intermetallic Ta2CrPd9 (space group P4/mmm, tetragonal), neutral Pd monovacancy (VPd) (site 2 of 4), 24-atom cell, from the pure elements by r2SCAN -> formation enthalpy 2.36 eV